DFT results

rMS-RPBEl gives C substituting for N in V3PtN [Pm-3m] (1 in 7) a DOS near E_F (about ±0.4 eV) of 0.890 states/eV per atom. DFT-PBEsol predicts that Zr₃C₂S [P6₃/mmc] has a DOS near E_F (about ±0.4 eV) of 0.208 states/eV per atom.